DFT results

Within r2SCAN + SOC, KHC₃O₂ in #14 (remark: The holes are so heavy that they may hop rather than move in bands, which the calculation assumes) is found to have an intrinsic conductivity per unit relaxation time (σ/τ) along the best-conducting principal axis at T = 900 K of 3.2e-05 ×10¹⁸ per Ω m s and an undoped σ/τ along the second-best conducting axis at 900 K of 1.9e-05 ×10¹⁸ per Ω m s. MnIr5Al4 in P4/mmm was studied in r2SCAN + SOC, where its m_orb(Mn) for M ∥ c equals 0.045 μB and its Mn orbital moment for magnetization along the a axis equals 0.045 μB. Cl₈CrRb₃Tl₃ in #12 was studied in r2SCAN + SOC, where its m_orb(Cr) for M ∥ c equals -0.009 μB. Within r2SCAN meta-GGA, FeIn₂La in #63 is found to have a Néel temperature of 267 K, a T_ord (mean field) of 311 K, a Weiss temperature θW of 181 K, a magnon bandwidth W of 88 meV, a fastest spin-wave speed of 22 km/s and a lowest magnon velocity of 15 km/s.